1. orthorhombic V₆Si₅(010) deposited on cubic SrO(100): r2SCAN+rVV10 shortest distance across the interface 1.89 Å, interface dipole 3.26 eV